Relaxed structures from a DFT study of these cases:
- HfCl4 adsorbed on a full inhibitor layer of (dimethylamino)trimethylsilane (bound by SiMe3(NMe2) → SiC5H14N* + ½ H2; 2.0 per nm²) on bare tetragonal W2N(001), of the β-Mo2N type
- the reaction HfCl4 → HfCl3* + Cl* at a full inhibitor layer of (dimethylamino)trimethylsilane (bound by SiMe3(NMe2) → SiC5H14N* + ½ H2; 2.0 per nm²) on bare tetragonal W2N(001), of the β-Mo2N type
- HfCl4 adsorbed on a full inhibitor layer of (dimethylamino)trimethylsilane (bound by SiMe3(NMe2) → SiC5H14N* + ½ H2; 2.0 per nm²), less one molecule per cell, on bare tetragonal W2N(001), of the β-Mo2N type
- the reaction HfCl4 → HfCl3* + Cl* at a full inhibitor layer of (dimethylamino)trimethylsilane (bound by SiMe3(NMe2) → SiC5H14N* + ½ H2; 2.0 per nm²), less one molecule per cell, on bare tetragonal W2N(001), of the β-Mo2N type

They can include metastable forms and reference structures, such as a clean host or a free molecule. Learned potentials proposed many of the starting structures, and made any amorphous part.

A slab (C15Cl4H42HfN35Si3W64, net moment 0.1 μB), relaxed in r2SCAN+rVV10 with the first 48 atoms held:
164
Lattice="12.1025 0 0 0 12.1025 0 0 0 27.5" pbc="T T F"
W 3.026 0 6
W 9.077 0 6
W 0 3.026 6
W 6.051 3.026 6
W 3.026 6.051 6
W 9.077 6.051 6
W 0 9.077 6
W 6.051 9.077 6
N 4.538 1.513 6.143
N 10.59 1.513 6.143
N 1.513 4.538 6.143
N 7.564 4.538 6.143
N 4.538 7.564 6.143
N 10.59 7.564 6.143
N 1.513 10.59 6.143
N 7.564 10.59 6.143
W 0 0 6.286
W 6.051 0 6.286
W 3.026 3.026 6.286
W 9.077 3.026 6.286
W 0 6.051 6.286
W 6.051 6.051 6.286
W 3.026 9.077 6.286
W 9.077 9.077 6.286
W 1.513 1.513 7.96
W 7.564 1.513 7.96
W 4.538 4.538 7.96
W 10.59 4.538 7.96
W 1.513 7.564 7.96
W 7.564 7.564 7.96
W 4.538 10.59 7.96
W 10.59 10.59 7.96
N 3.026 0 8.103
N 9.077 0 8.103
N 0 3.026 8.103
N 6.051 3.026 8.103
N 3.026 6.051 8.103
N 9.077 6.051 8.103
N 0 9.077 8.103
N 6.051 9.077 8.103
W 4.538 1.513 8.246
W 10.59 1.513 8.246
W 1.513 4.538 8.246
W 7.564 4.538 8.246
W 4.538 7.564 8.246
W 10.59 7.564 8.246
W 1.513 10.59 8.246
W 7.564 10.59 8.246
N 1.514 1.508 10.032
N 7.569 1.532 10.045
N 10.592 4.541 10.047
W 0.008 6.059 10.031
N 1.517 7.539 10.014
N 10.586 10.612 10.022
W 6.089 0.034 10.145
W 3.049 3.015 10.09
W 9.076 3.026 10.056
N 4.541 4.543 10.068
N 7.566 7.584 10.074
W 2.995 9.044 10.132
W 9.078 9.09 10.075
N 4.553 10.581 10.055
W 12.095 12.086 10.096
W 6.046 6.046 10.164
W 3.05 0.018 10.304
W 12.093 3.006 10.308
W 9.043 6.013 10.301
W 0.021 9.079 10.325
W 6.039 3.015 10.367
W 3.056 6.104 10.377
W 6.033 9.062 10.372
W 9.053 12.075 10.358
W 10.586 1.512 11.92
W 1.514 4.546 11.892
W 1.512 1.55 12.023
W 4.55 1.508 11.955
W 7.641 4.569 12.028
W 10.514 7.458 11.983
W 4.493 10.647 12.041
W 7.556 10.56 12.039
W 1.535 10.68 11.996
W 7.526 1.419 12.137
W 10.559 4.562 12.119
N 0.072 6.067 12.127
W 4.537 7.557 12.072
W 1.453 7.77 12.15
W 10.624 10.487 12.06
N 12.085 0.019 12.231
N 3.042 2.982 12.23
N 9.048 2.973 12.16
W 4.482 4.533 12.155
W 7.595 7.398 12.158
N 9.054 9.044 12.198
N 6.012 5.98 12.319
N 3.042 9.145 12.285
N 5.994 12.079 12.342
H 1.718 3.917 13.871
H 10.027 2.067 14.01
H 1.94 5.764 13.974
H 11.128 11.153 14.038
H 10.493 9.42 14.109
C 7.474 10.532 14.24
H 3.75 11.406 14.218
H 9.832 0.273 14.267
H 1.984 0.897 14.304
C 4.421 7.5 14.287
C 1.108 7.98 14.295
N 1.707 10.909 14.327
N 8.038 1.353 14.361
N 3.666 4.61 14.441
C 2.209 4.788 14.385
Cl 11.18 4.277 14.5
Hf 9.435 6.076 14.536
H 3.489 8.016 14.485
H 6.57 9.946 14.466
H 0.301 0.397 14.623
C 9.5 1.264 14.561
H 3.437 2.521 14.607
H 8.123 3.444 14.573
H 0.279 7.316 14.555
Cl 7.5 7.508 14.63
H 3.424 9.687 14.613
H 8.299 9.937 14.634
C 11.04 10.224 14.626
H 5.203 8.15 14.694
C 1.34 0.15 14.815
H 6.526 2.741 14.758
C 3.096 10.707 14.773
H 1.937 7.62 14.907
H 4.98 0.769 14.958
C 7.574 2.6 14.994
Si 0.642 9.588 15.054
C 3.878 3.344 15.173
H 4.934 3.154 15.301
Si 7.327 12.03 15.271
H 1.746 4.726 15.375
Si 4.321 6.035 15.401
H 6.545 4.95 15.506
H 10.425 10.48 15.488
H 9.774 1.452 15.604
C 5.611 0.44 15.786
H 3.201 10.952 15.834
H 1.542 0.252 15.887
H 7.742 2.605 16.074
Cl 10.49 7.62 16.069
H 3.406 3.375 16.165
C 5.839 5.378 16.212
H 5.135 11.687 16.269
H 5.659 1.242 16.526
Cl 8.924 4.923 16.65
H 2.147 6.664 16.633
H 6.373 6.161 16.748
H 9.29 11.566 16.808
H 5.58 4.61 16.946
C 3.158 6.324 16.857
C 0.956 9.691 16.9
C 8.248 11.871 16.901
H 1.986 9.421 17.147
H 0.759 10.685 17.311
H 0.306 8.987 17.419
H 8.216 0.681 17.502
H 3.082 5.431 17.484
H 3.628 7.094 17.479
H 7.747 11.086 17.476

A slab (C15Cl4H42HfN35Si3W64, net moment 0.1 μB), relaxed in r2SCAN+rVV10 with the first 48 atoms held:
164
Lattice="12.1025 0 0 0 12.1025 0 0 0 27.5" pbc="T T F"
W 3.026 0 6
W 9.077 0 6
W 0 3.026 6
W 6.051 3.026 6
W 3.026 6.051 6
W 9.077 6.051 6
W 0 9.077 6
W 6.051 9.077 6
N 4.538 1.513 6.143
N 10.59 1.513 6.143
N 1.513 4.538 6.143
N 7.564 4.538 6.143
N 4.538 7.564 6.143
N 10.59 7.564 6.143
N 1.513 10.59 6.143
N 7.564 10.59 6.143
W 0 0 6.286
W 6.051 0 6.286
W 3.026 3.026 6.286
W 9.077 3.026 6.286
W 0 6.051 6.286
W 6.051 6.051 6.286
W 3.026 9.077 6.286
W 9.077 9.077 6.286
W 1.513 1.513 7.96
W 7.564 1.513 7.96
W 4.538 4.538 7.96
W 10.59 4.538 7.96
W 1.513 7.564 7.96
W 7.564 7.564 7.96
W 4.538 10.59 7.96
W 10.59 10.59 7.96
N 3.026 0 8.103
N 9.077 0 8.103
N 0 3.026 8.103
N 6.051 3.026 8.103
N 3.026 6.051 8.103
N 9.077 6.051 8.103
N 0 9.077 8.103
N 6.051 9.077 8.103
W 4.538 1.513 8.246
W 10.59 1.513 8.246
W 1.513 4.538 8.246
W 7.564 4.538 8.246
W 4.538 7.564 8.246
W 10.59 7.564 8.246
W 1.513 10.59 8.246
W 7.564 10.59 8.246
N 1.516 1.51 10.031
N 7.569 1.532 10.045
N 10.598 4.546 10.047
W 0.007 6.065 10.022
N 1.517 7.541 10.014
N 10.583 10.612 10.024
W 6.09 0.034 10.146
W 3.051 3.017 10.092
W 9.08 3.027 10.067
N 4.541 4.543 10.066
N 7.561 7.581 10.072
W 2.995 9.046 10.132
W 9.071 9.088 10.081
N 4.553 10.583 10.053
W 12.093 12.087 10.095
W 6.044 6.045 10.161
W 3.05 0.019 10.305
W 12.087 3.001 10.307
W 9.048 6.018 10.302
W 0.019 9.079 10.325
W 6.039 3.016 10.368
W 3.055 6.104 10.376
W 6.035 9.065 10.373
W 9.052 12.075 10.358
W 10.59 1.511 11.92
W 1.508 4.549 11.889
W 4.552 1.507 11.956
W 1.514 1.552 12.022
W 7.637 4.576 12.031
W 10.52 7.456 11.983
W 4.493 10.641 12.041
W 7.55 10.566 12.044
W 1.529 10.683 11.997
W 7.529 1.423 12.138
W 10.541 4.543 12.118
N 0.063 6.064 12.117
W 4.542 7.555 12.07
W 1.46 7.773 12.147
W 10.624 10.483 12.062
N 12.081 0.019 12.232
N 3.038 2.981 12.233
N 9.044 2.965 12.171
W 4.477 4.529 12.154
W 7.606 7.409 12.157
N 9.054 9.047 12.205
N 6.015 5.985 12.313
N 3.042 9.147 12.286
N 5.993 12.081 12.341
H 1.709 3.927 13.87
H 10.035 2.022 14.008
H 1.938 5.773 13.966
H 11.115 11.148 14.045
H 10.484 9.414 14.108
C 7.466 10.541 14.25
H 3.737 11.403 14.22
H 9.802 0.249 14.328
H 1.97 0.896 14.314
C 4.426 7.502 14.285
C 1.111 7.98 14.29
N 1.695 10.907 14.328
N 8.024 1.358 14.365
N 3.658 4.615 14.441
C 2.201 4.798 14.382
Cl 11.171 4.264 14.495
Hf 9.431 6.065 14.538
H 0.288 7.306 14.543
H 3.496 8.021 14.48
H 6.567 9.946 14.473
H 0.286 0.394 14.621
C 9.482 1.253 14.585
H 3.413 2.529 14.613
H 8.118 3.449 14.563
Cl 7.507 7.511 14.631
H 3.411 9.686 14.617
H 8.295 9.951 14.645
C 11.03 10.216 14.629
H 6.516 2.755 14.741
H 5.21 8.149 14.693
C 1.324 0.147 14.818
C 3.083 10.706 14.776
H 4.957 0.78 14.941
H 1.942 7.626 14.902
C 7.561 2.611 14.985
Si 0.635 9.582 15.053
C 3.865 3.35 15.175
H 4.921 3.152 15.293
Si 7.302 12.041 15.277
H 1.734 4.745 15.371
Si 4.32 6.038 15.4
H 6.544 4.952 15.502
H 10.415 10.468 15.493
H 9.749 1.475 15.623
C 5.583 0.455 15.774
H 3.187 10.952 15.837
H 1.519 0.244 15.892
H 7.721 2.624 16.067
Cl 10.518 7.593 16.061
H 3.402 3.386 16.17
C 5.837 5.377 16.209
H 5.103 11.707 16.26
H 5.628 1.262 16.508
H 2.148 6.672 16.632
Cl 8.921 4.918 16.653
H 6.37 6.16 16.747
H 5.58 4.607 16.941
C 3.159 6.332 16.857
C 0.954 9.681 16.899
H 9.219 11.528 16.857
C 8.201 11.915 16.922
H 1.985 9.411 17.14
H 0.757 10.673 17.315
H 0.307 8.973 17.418
H 8.234 0.763 17.461
H 3.081 5.44 17.485
H 3.63 7.102 17.477
H 7.638 11.215 17.546

A slab (C15H42N35Si3W64, net moment 0.2 μB), relaxed in r2SCAN+rVV10 with the first 48 atoms held:
159
Lattice="12.1025 0 0 0 12.1025 0 0 0 25" pbc="T T F"
W 3.026 0 6
W 9.077 0 6
W 0 3.026 6
W 6.051 3.026 6
W 3.026 6.051 6
W 9.077 6.051 6
W 0 9.077 6
W 6.051 9.077 6
N 4.538 1.513 6.143
N 10.59 1.513 6.143
N 1.513 4.538 6.143
N 7.564 4.538 6.143
N 4.538 7.564 6.143
N 10.59 7.564 6.143
N 1.513 10.59 6.143
N 7.564 10.59 6.143
W 0 0 6.286
W 6.051 0 6.286
W 3.026 3.026 6.286
W 9.077 3.026 6.286
W 0 6.051 6.286
W 6.051 6.051 6.286
W 3.026 9.077 6.286
W 9.077 9.077 6.286
W 1.513 1.513 7.96
W 7.564 1.513 7.96
W 4.538 4.538 7.96
W 10.59 4.538 7.96
W 1.513 7.564 7.96
W 7.564 7.564 7.96
W 4.538 10.59 7.96
W 10.59 10.59 7.96
N 3.026 0 8.103
N 9.077 0 8.103
N 0 3.026 8.103
N 6.051 3.026 8.103
N 3.026 6.051 8.103
N 9.077 6.051 8.103
N 0 9.077 8.103
N 6.051 9.077 8.103
W 4.538 1.513 8.246
W 10.59 1.513 8.246
W 1.513 4.538 8.246
W 7.564 4.538 8.246
W 4.538 7.564 8.246
W 10.59 7.564 8.246
W 1.513 10.59 8.246
W 7.564 10.59 8.246
N 1.522 1.522 10.047
N 1.525 7.548 10.022
W 0.018 0.006 10.129
N 7.565 1.52 10.061
W 3.033 3.03 10.088
W 9.071 3.025 10.098
N 4.527 4.538 10.053
N 10.599 4.531 10.059
W 6.013 6.028 10.149
W 0.027 6.051 10.126
N 7.552 7.579 10.069
W 3 9.053 10.139
W 9.066 9.101 10.121
N 4.55 10.579 10.059
N 10.594 10.62 10.056
W 6.086 0.016 10.16
W 3.039 0.016 10.314
W 0.001 3.032 10.312
W 9.06 6.026 10.302
W 0.024 9.061 10.326
W 6.055 3.029 10.366
W 3.035 6.089 10.397
W 6.048 9.077 10.36
W 9.051 12.079 10.368
W 10.587 1.528 11.937
W 10.561 7.512 11.931
W 4.52 1.51 11.969
W 1.509 4.515 11.957
W 7.587 4.547 11.974
W 1.513 10.641 12.035
W 4.479 10.678 12.048
W 1.486 1.501 12.05
W 4.559 4.569 12.145
W 10.583 4.566 12.061
W 7.638 7.47 12.057
W 4.562 7.595 12.055
W 10.614 10.443 12.057
W 7.559 10.57 12.06
W 7.559 1.477 12.152
N 3.042 3.012 12.216
N 9.058 3.038 12.234
W 1.417 7.664 12.178
N 6.02 0.003 12.345
N 0.006 6.044 12.287
N 6.088 6.044 12.323
N 9.073 9.008 12.305
N 3.026 9.109 12.288
N 12.045 12.094 12.279
H 9.911 0.145 14.034
H 10.236 1.955 14.025
H 2.01 3.978 14.097
H 2.248 5.789 14.092
H 10.553 10.474 14.248
C 4.686 7.603 14.27
C 7.477 10.498 14.287
N 8.224 1.338 14.445
N 4.011 4.654 14.414
C 1.182 7.803 14.373
N 1.578 10.798 14.409
H 3.53 11.562 14.379
H 1.626 0.807 14.499
C 9.675 1.104 14.497
C 2.549 4.845 14.543
H 5.567 8.204 14.541
H 6.519 10 14.508
H 3.44 9.796 14.618
H 0.004 0.101 14.664
H 3.68 2.59 14.682
H 8.601 3.398 14.704
H 7.203 5.328 14.719
H 0.413 7.078 14.687
H 3.825 8.13 14.678
H 8.253 9.826 14.665
H 10.383 8.795 14.786
H 5.112 0.76 14.871
H 5.342 3.109 14.915
H 2.089 7.521 14.919
C 2.981 10.748 14.871
C 1.046 12.072 14.932
C 10.921 9.727 14.982
H 6.967 2.891 15.116
C 4.312 3.381 15.098
Si 0.656 9.388 15.111
C 8.008 2.607 15.17
Si 4.856 6.064 15.246
Si 7.419 12.025 15.3
H 10.054 1.115 15.527
H 2.228 4.843 15.591
C 6.626 5.6 15.606
C 5.699 0.477 15.747
H 10.547 10.13 15.929
H 1.164 0.025 16.021
H 7.105 6.489 16.029
H 3.044 10.899 15.955
H 8.308 2.524 16.223
H 4.124 3.444 16.178
H 5.196 11.743 16.237
H 6.712 4.802 16.347
H 5.706 1.311 16.453
C 4.037 6.248 16.934
H 3.013 6.623 16.875
H 9.327 11.512 16.895
C 1.01 9.388 16.965
C 8.287 11.832 16.962
H 2.043 9.113 17.19
H 0.372 8.626 17.423
H 4.031 5.332 17.53
H 4.617 6.988 17.494
H 0.79 10.334 17.467
H 7.751 11.054 17.513
H 8.251 0.636 17.573

A slab (C15Cl4H42HfN35Si3W64, net moment 0.6 μB), relaxed in r2SCAN+rVV10 with the first 48 atoms held:
164
Lattice="12.1025 0 0 0 12.1025 0 0 0 27.5" pbc="T T F"
W 3.026 0 6
W 9.077 0 6
W 0 3.026 6
W 6.051 3.026 6
W 3.026 6.051 6
W 9.077 6.051 6
W 0 9.077 6
W 6.051 9.077 6
N 4.538 1.513 6.143
N 10.59 1.513 6.143
N 1.513 4.538 6.143
N 7.564 4.538 6.143
N 4.538 7.564 6.143
N 10.59 7.564 6.143
N 1.513 10.59 6.143
N 7.564 10.59 6.143
W 0 0 6.286
W 6.051 0 6.286
W 3.026 3.026 6.286
W 9.077 3.026 6.286
W 0 6.051 6.286
W 6.051 6.051 6.286
W 3.026 9.077 6.286
W 9.077 9.077 6.286
W 1.513 1.513 7.96
W 7.564 1.513 7.96
W 4.538 4.538 7.96
W 10.59 4.538 7.96
W 1.513 7.564 7.96
W 7.564 7.564 7.96
W 4.538 10.59 7.96
W 10.59 10.59 7.96
N 3.026 0 8.103
N 9.077 0 8.103
N 0 3.026 8.103
N 6.051 3.026 8.103
N 3.026 6.051 8.103
N 9.077 6.051 8.103
N 0 9.077 8.103
N 6.051 9.077 8.103
W 4.538 1.513 8.246
W 10.59 1.513 8.246
W 1.513 4.538 8.246
W 7.564 4.538 8.246
W 4.538 7.564 8.246
W 10.59 7.564 8.246
W 1.513 10.59 8.246
W 7.564 10.59 8.246
N 10.619 4.554 10.019
W 0.002 6.069 9.996
W 6.059 6.068 10.046
N 1.521 7.546 10.015
N 7.566 7.582 10.033
N 10.587 10.605 10.031
N 1.553 1.53 10.057
N 7.588 1.54 10.126
W 9.091 3.049 10.054
N 4.564 4.587 10.149
W 2.984 9.058 10.15
W 9.046 9.077 10.068
N 4.559 10.601 10.06
W 0.011 12.064 10.118
W 6.096 0.027 10.174
W 3.081 3.034 10.167
W 6.048 3.037 10.319
W 12.076 2.975 10.297
W 9.06 6.019 10.286
W 0.054 9.096 10.316
W 2.976 12.051 10.304
W 3.062 6.125 10.392
W 6.026 9.076 10.356
W 9.047 12.066 10.354
W 4.551 1.482 11.918
W 10.553 1.506 11.908
W 1.492 4.557 11.881
W 1.423 1.505 12.037
W 7.652 4.636 11.999
W 10.532 7.451 11.978
W 4.476 10.588 12.044
W 7.569 10.599 12.034
W 1.526 10.659 12.044
W 10.544 4.504 12.078
N 0.049 6.056 12.092
W 4.579 7.5 12.056
W 7.651 7.518 12.104
W 10.641 10.483 12.05
W 7.397 1.474 12.183
N 9.021 2.958 12.155
W 4.373 4.304 12.2
N 6.022 5.984 12.172
W 1.469 7.741 12.153
N 9.089 9.086 12.198
N 3.026 9.116 12.32
N 12.045 12.08 12.287
N 2.889 2.868 12.352
N 5.96 12.018 12.366
H 9.8 0.178 13.822
Cl 5.643 2.657 13.819
H 2.024 5.819 13.762
H 10.21 1.973 13.975
H 1.543 4.034 13.958
H 10.865 10.866 14.136
Hf 9.385 6.174 14.181
C 7.58 10.611 14.244
C 4.406 7.369 14.264
C 1.061 7.875 14.319
H 10.439 9.097 14.327
H 3.693 11.345 14.33
C 9.684 1.091 14.412
C 2.087 4.917 14.383
H 3.436 7.829 14.436
N 1.654 10.815 14.409
H 1.863 0.81 14.466
Cl 10.961 4.276 14.526
H 0.172 7.255 14.516
H 6.651 10.062 14.464
N 8.254 1.365 14.56
N 3.479 4.565 14.634
Cl 7.488 7.601 14.56
H 8.379 9.953 14.582
H 0.195 0.239 14.682
H 5.135 8.072 14.686
H 3.391 9.619 14.695
H 8.284 3.475 14.786
C 10.957 9.958 14.766
C 1.231 0.029 14.924
C 3.046 10.633 14.87
H 3.05 2.521 14.955
H 1.837 7.451 14.961
Si 0.621 9.467 15.098
H 5.065 0.5 15.193
H 6.658 4.936 15.215
H 1.512 5.128 15.291
H 10.191 0.964 15.376
C 8.138 2.581 15.4
Si 4.379 5.939 15.424
Si 7.508 12.027 15.394
C 3.406 3.382 15.525
H 10.403 10.228 15.668
H 7.16 2.64 15.865
H 3.136 10.861 15.938
H 1.375 0.092 16.009
C 5.78 0.31 15.989
H 4.37 3.133 15.953
C 6.001 5.246 16.028
H 8.9 2.574 16.186
H 2.7 3.577 16.34
Cl 10.125 6.875 16.414
H 5.453 11.522 16.538
H 6.523 6.017 16.599
H 5.748 1.146 16.691
H 5.84 4.403 16.704
H 2.395 6.636 16.857
H 9.536 11.652 16.898
C 3.443 6.366 17.003
C 0.883 9.464 16.953
C 8.457 11.767 16.999
H 1.894 9.164 17.236
H 0.194 8.724 17.372
H 0.661 10.422 17.43
H 3.935 7.227 17.466
H 8.087 10.848 17.463
H 8.275 0.48 17.704
H 3.481 5.55 17.73

A slab (C10Cl4H28HfN34Si2W64, net moment 0.3 μB), relaxed in r2SCAN+rVV10 with the first 48 atoms held:
143
Lattice="12.1025 0 0 0 12.1025 0 0 0 25" pbc="T T F"
W 3.026 0 6
W 9.077 0 6
W 0 3.026 6
W 6.051 3.026 6
W 3.026 6.051 6
W 9.077 6.051 6
W 0 9.077 6
W 6.051 9.077 6
N 4.538 1.513 6.143
N 10.59 1.513 6.143
N 1.513 4.538 6.143
N 7.564 4.538 6.143
N 4.538 7.564 6.143
N 10.59 7.564 6.143
N 1.513 10.59 6.143
N 7.564 10.59 6.143
W 0 0 6.286
W 6.051 0 6.286
W 3.026 3.026 6.286
W 9.077 3.026 6.286
W 0 6.051 6.286
W 6.051 6.051 6.286
W 3.026 9.077 6.286
W 9.077 9.077 6.286
W 1.513 1.513 7.96
W 7.564 1.513 7.96
W 4.538 4.538 7.96
W 10.59 4.538 7.96
W 1.513 7.564 7.96
W 7.564 7.564 7.96
W 4.538 10.59 7.96
W 10.59 10.59 7.96
N 3.026 0 8.103
N 9.077 0 8.103
N 0 3.026 8.103
N 6.051 3.026 8.103
N 3.026 6.051 8.103
N 9.077 6.051 8.103
N 0 9.077 8.103
N 6.051 9.077 8.103
W 4.538 1.513 8.246
W 10.59 1.513 8.246
W 1.513 4.538 8.246
W 7.564 4.538 8.246
W 4.538 7.564 8.246
W 10.59 7.564 8.246
W 1.513 10.59 8.246
W 7.564 10.59 8.246
N 4.529 4.547 10.034
N 1.522 7.558 10.018
N 4.56 10.593 10.042
W 6.089 0.012 10.133
N 1.503 1.52 10.05
N 7.567 1.517 10.052
W 9.068 3.002 10.112
W 3.029 3.053 10.114
N 10.59 4.532 10.059
W 6.022 6.039 10.112
W 0.034 6.055 10.138
N 7.55 7.578 10.053
W 3.012 9.053 10.116
W 9.097 9.1 10.141
N 10.592 10.59 10.089
W 12.095 12.067 10.138
W 9.068 0.012 10.347
W 12.098 3.034 10.324
W 9.081 6.062 10.301
W 6.035 9.067 10.344
W 2.997 12.08 10.307
W 6.029 3.059 10.353
W 3.024 6.068 10.393
W 0.037 9.067 10.36
W 4.507 1.497 11.92
W 1.523 1.509 12.041
W 10.583 1.531 12.039
W 1.484 4.512 11.952
W 7.579 4.566 11.952
W 7.635 7.528 12.043
W 10.579 7.526 11.95
W 4.596 7.573 12.042
W 1.562 10.61 12.043
W 4.461 10.641 12.043
W 7.558 10.58 12.043
W 7.562 1.469 12.141
W 4.519 4.508 12.137
W 10.565 4.605 12.054
W 10.505 10.65 12.133
N 9.057 3.084 12.24
W 1.429 7.6 12.181
N 5.976 0.005 12.276
N 3.013 3.008 12.28
N 0.002 6.027 12.333
N 6.077 6.033 12.255
N 3.03 9.042 12.251
N 9.124 9.004 12.315
N 0.047 12.086 12.279
H 2.319 5.583 14.116
H 3.789 11.572 14.229
Hf 9.064 0.009 14.324
C 4.799 7.54 14.253
H 2.181 3.805 14.381
N 4.158 4.569 14.421
H 7.168 4.712 14.429
C 1.354 7.712 14.369
H 3.78 9.769 14.384
H 10.984 10.408 14.401
N 1.863 10.721 14.388
H 1.867 0.731 14.485
Cl 10.753 1.848 14.502
H 5.659 8.175 14.518
Cl 7.349 10.313 14.52
Cl 7.335 1.716 14.601
H 4.05 2.463 14.623
C 2.705 4.726 14.672
H 0.567 7.038 14.742
H 3.946 8.013 14.74
C 3.311 10.698 14.71
H 2.286 7.346 14.805
H 0.291 12.088 14.811
H 10.701 8.745 14.936
C 1.355 11.981 14.97
H 5.613 3.172 15.062
C 4.543 3.315 15.109
H 7.565 6.275 15.147
C 6.894 5.416 15.23
Si 5.103 5.971 15.162
Si 0.995 9.305 15.192
C 11.263 9.651 15.182
H 2.492 4.884 15.735
H 3.491 10.799 15.787
H 1.575 12.039 16.042
H 10.898 10.043 16.131
H 4.228 3.333 16.159
H 7.123 4.905 16.169
Cl 9.312 11.946 16.743
C 4.523 6.143 16.939
H 3.503 6.525 17.014
C 1.562 9.285 16.981
H 2.616 9.02 17.084
H 5.173 6.879 17.421
H 4.593 5.224 17.525
H 0.986 8.513 17.5
H 1.387 10.223 17.512

A slab (C10Cl4H28HfN34Si2W64, net moment 0.3 μB), relaxed in r2SCAN+rVV10 with the first 48 atoms held:
143
Lattice="12.1025 0 0 0 12.1025 0 0 0 25" pbc="T T F"
W 3.026 0 6
W 9.077 0 6
W 0 3.026 6
W 6.051 3.026 6
W 3.026 6.051 6
W 9.077 6.051 6
W 0 9.077 6
W 6.051 9.077 6
N 4.538 1.513 6.143
N 10.59 1.513 6.143
N 1.513 4.538 6.143
N 7.564 4.538 6.143
N 4.538 7.564 6.143
N 10.59 7.564 6.143
N 1.513 10.59 6.143
N 7.564 10.59 6.143
W 0 0 6.286
W 6.051 0 6.286
W 3.026 3.026 6.286
W 9.077 3.026 6.286
W 0 6.051 6.286
W 6.051 6.051 6.286
W 3.026 9.077 6.286
W 9.077 9.077 6.286
W 1.513 1.513 7.96
W 7.564 1.513 7.96
W 4.538 4.538 7.96
W 10.59 4.538 7.96
W 1.513 7.564 7.96
W 7.564 7.564 7.96
W 4.538 10.59 7.96
W 10.59 10.59 7.96
N 3.026 0 8.103
N 9.077 0 8.103
N 0 3.026 8.103
N 6.051 3.026 8.103
N 3.026 6.051 8.103
N 9.077 6.051 8.103
N 0 9.077 8.103
N 6.051 9.077 8.103
W 4.538 1.513 8.246
W 10.59 1.513 8.246
W 1.513 4.538 8.246
W 7.564 4.538 8.246
W 4.538 7.564 8.246
W 10.59 7.564 8.246
W 1.513 10.59 8.246
W 7.564 10.59 8.246
N 4.53 4.548 10.035
N 1.527 7.562 10.021
N 4.558 10.587 10.024
N 1.499 1.52 10.051
N 7.549 1.5 10.057
W 3.031 3.053 10.122
N 10.584 4.527 10.072
W 6.024 6.041 10.104
W 0.04 6.063 10.138
N 7.551 7.575 10.053
W 3.023 9.064 10.116
W 9.1 9.101 10.142
N 10.593 10.59 10.089
W 6.066 12.092 10.083
W 12.087 12.068 10.137
W 9.059 2.988 10.154
W 9.069 0.018 10.345
W 12.096 3.033 10.328
W 9.083 6.065 10.305
W 6.033 9.068 10.342
W 2.994 12.079 10.305
W 6.048 3.074 10.35
W 3.022 6.065 10.392
W 0.028 9.061 10.362
W 4.535 1.487 11.907
W 1.478 4.514 11.95
W 1.547 1.514 12.04
W 7.564 4.589 11.955
W 10.578 7.521 11.957
W 4.59 7.563 12.042
W 7.633 7.561 12.044
W 1.556 10.61 12.036
W 4.44 10.636 12.041
W 7.541 10.609 12.032
W 10.609 1.511 12.056
W 7.65 1.552 12.139
W 4.51 4.497 12.137
W 10.563 4.602 12.063
W 10.484 10.643 12.137
N 6.013 0.028 12.204
N 6.074 6.043 12.244
W 1.408 7.598 12.184
N 3.021 9.031 12.241
N 3.021 3.004 12.293
N 9.089 3.124 12.307
N -0.001 6.024 12.345
N 9.125 9.009 12.326
N 0.052 12.085 12.277
H 2.347 5.597 14.123
H 3.906 11.538 14.052
C 4.751 7.522 14.258
H 3.85 9.732 14.342
Hf 9.056 12.097 14.342
H 2.052 0.758 14.429
H 2.186 3.826 14.394
N 4.174 4.563 14.426
H 7.159 4.679 14.381
C 1.285 7.755 14.373
N 1.966 10.75 14.363
Cl 10.782 1.789 14.534
Cl 7.307 10.327 14.5
H 11.053 10.381 14.503
Cl 7.341 1.722 14.587
H 4.087 2.454 14.61
H 5.55 8.217 14.564
C 3.425 10.699 14.611
C 2.724 4.739 14.683
H 0.414 7.175 14.714
H 3.84 7.916 14.712
H 0.449 0.073 14.781
H 2.147 7.278 14.848
C 1.511 12.036 14.931
H 7.594 6.279 15.001
H 5.625 3.179 15.104
C 4.552 3.309 15.117
C 6.928 5.426 15.157
Si 5.128 5.962 15.152
Si 1.108 9.365 15.232
C 11.433 9.876 15.426
H 10.792 9.003 15.573
H 2.518 4.9 15.747
H 3.672 10.883 15.663
H 1.744 0.001 16.001
H 7.206 4.958 16.106
H 4.205 3.318 16.156
H 11.274 10.557 16.262
Cl 9.17 11.95 16.771
H 2.898 8.914 16.923
C 1.871 9.287 16.945
C 4.616 6.1 16.953
H 3.587 6.444 17.08
H 5.26 6.853 17.417
H 4.746 5.176 17.521
H 1.285 8.585 17.544
H 1.867 10.242 17.476
